Simulation summary

a learned potential, on a structure that it relaxed and DFT didn't run on CaMg5Sb4 (P-3m1), partner: Mg(0001), face: (0 0 1) finished: adhesion work with the magnesium (0001) surface predicted by a machine-learned interatomic potential on its own optimized geometry, without DFT optimization = 0.58 J/m^2, wetting ratio with the magnesium (0001) surface predicted by a machine-learning force field on a geometry optimised by that force field and not by DFT = 0.446, interface energy with Mg(0001) from a machine-learned potential (structure relaxed with that potential, not DFT) = 0.55 J/m^2
a learned potential, on a structure that it relaxed and DFT didn't run on Sc3MgN (Pm-3m), partner: Mg(0001), face: (1 0 0) finished: adhesion work with the magnesium (0001) surface predicted by a machine-learned interatomic potential on its own optimized geometry, without DFT optimization = 1.38 J/m^2, wetting ratio with the magnesium (0001) surface predicted by a machine-learning force field on a geometry optimised by that force field and not by DFT = 1.07
a learned potential, on a structure that it relaxed and DFT didn't run on Ca2YO3 (Immm), partner: Mg(0001), face: (0 1 0) finished: adhesion work with the magnesium (0001) surface predicted by a machine-learned interatomic potential on its own optimized geometry, without DFT optimization = 1.32 J/m^2